First-principles data

Crystal	Space group	System	Theory	Average linear-response Hubbard U [eV]	Mean linear-response V (metal–ligand) [eV]	Fraction of d character at the top of the valence band in PBEsol+U+V [%]
tetragonal CuCo$_2$O$_4$	I4$_1$/amd	element: Co	PBEsol+U+V	8.46	1.08	12
cubic LaMn$_3$V$_4$O$_{12}$	Im-3	element: Mn	PBEsol+U+V	7.55	1.05	39
Co4B6O13	I-43m	element: Co	PBEsol+U+V	7.23	1.02	9
tetragonal BaTmCuFeO$_5$	P4mm	element: Cu	PBEsol+U+V	9.82	0.97	11
orthorhombic VO	Pmmn	element: V	PBEsol+U+V	5.89	0.70	76
orthorhombic CuPdO$_2$	Cmme	element: Cu	PBEsol+U+V	9.23	1.00	21